5-layer stack of WS2 in AbA CaC AbA CaC AcA stacking, stacking written from the bottom layer up, anion sites capitalized / r²SCAN+rVV10 (remark: not checked against measurements) / electrostatic potential offset of layer 5 relative to layer 4 (averaged over each layer's atoms, layers labelled from the bottom): -7.2 mV / Δn_e transferred upwards from layer 4 to layer 5: 0.10 ×10¹² cm⁻²
a 5-layer stack of WSe2 in AbA BcB AbA BcB CbC stacking, sites lettered from the bottom, anions in capitals / r²SCAN+rVV10 (remark: not checked against measurements) / electrostatic potential offset of layer 5 relative to layer 4 (averaged over each layer's atoms, layers labelled from the bottom): -8.0 mV / Δn_e transferred upwards from layer 4 to layer 5: 0.08 ×10¹² cm⁻²